We ran revPBE on the (110) surface of B2 RuAl [Pm-3m] (10.6 Å film) and found that its DOS near EF (about ±0.2 eV) is 0.984 states/eV per atom.